When an O atom (bonded to 1 In, 1 Ga and 1 Zn; 2.60 Å from the defect) at interstitial H (charge -1; as H on metal; nearest metals Zn at 1.8 Å, In at 1.9 Å, Zn at 2.7 Å, Ga at 2.7 Å and In at 2.8 Å) in amorphous InGaZnO4 of low density (5.24 g/cm³) is calculated with DFT-r2SCAN (remark: not checked against measurements; a learned potential made the glass; usually not the lowest form at this charge; includes a lasting rearrangement of the glass; without the cell's charged background, about 0.2 eV higher per unit of positive charge; with the core hole its sign may differ), the ΔE_B(O 1s, initial state) with respect to the pristine-film O average is 0.06 eV and the ΔE_B(O 1s, initial state) with respect to the same site in the defect-free cell is 0.02 eV.